[GGA-PBEsol] YCuZn [Cmcm]: wavenumber of the lowest-lying optical phonon at the Brillouin zone centre (negative if imaginary) = 93.11 1/cm, λ_e-ph = 0.396, electron mean free path at room temperature = 6.389 nm
[PET-MAD-S 1.6 (machine-learned potential)] ZnInAlTe₄ [I4̄]: wavenumber of the lowest-lying optical phonon at the Brillouin zone centre (negative if imaginary) = 59.08 1/cm, average lattice thermal conductivity at room temperature = 5.029 W m⁻¹ K⁻¹, κ_L (⊥ c, 300 K) = 4.635 W m⁻¹ K⁻¹, c-axis phonon thermal conductivity κ_ph at room temperature = 5.818 W m⁻¹ K⁻¹, Tr(κ_L)/3 at room temperature with zero isotopic mass variance = 5.123 W m⁻¹ K⁻¹
[PET-OMat-S+D3(BJ) (machine-learned potential)] BaAg2SnS2Se2 [C2], +1% biaxial strain in the (001) plane: wavenumber of the lowest-lying optical phonon at the Brillouin zone centre (negative if imaginary) = 40.32 1/cm
[GGA-PBEsol] GeTiO₄ [Cc], (100) plane strained biaxially by -2%: wavenumber of the lowest-lying optical phonon at the Brillouin zone centre (negative if imaginary) = 21.12 1/cm